{"formula": "Zn₃HgS₄", "sg": "P4̄3m", "case": "indium dopant on a mercury site, 1 of 4 replaced", "xc": "HSE06", "calculated largest gap near EF [eV]": 2.265, "calculated E_gap (HOMO-LUMO) [eV]": 0.000}
{"formula": "3C-SiC", "sg": "F-43m", "experiment": "band gap 2.2 eV (3C, bulk)", "xc": "HSE06", "calculated largest gap near EF [eV]": 2.224, "calculated E_gap (HOMO-LUMO) [eV]": 2.224}